Task: estimate the r2SCAN+U result for neutral V(O) in cubic Sr2MnZrO6 [Fm-3m] (O-rich).
Answer: formation energy 4.4 eV

Task: estimate the DFT-r2SCAN result for neutral V(Se) in hexagonal KCuSe [P63/mmc] (Se-rich).
Answer: formation energy 3.7 eV